Simulation summary

Formula  Space group  Functional  Logarithmic volume derivative of the magnetic moment  K [GPa]
Co3NiSb12  R-3  DFT (r2SCAN)  8.61  87.4